At the r2SCAN+rVV10 level, a single Ti adatom on bare CoSi2(111), ending in a Si-Co-Si trilayer shows a nearest-neighbour distance to Si at the preferred adsorption site of 2.47 Å, a Δz from the clean surface's topmost atom, at the most stable binding site of 0.90 Å, a net Bader charge at the lowest-energy adsorption site of 1.31 e and an unsigned Hirshfeld spin moment of the adatom in its ground-state adsorption site of 0.00 Bohr magnetons.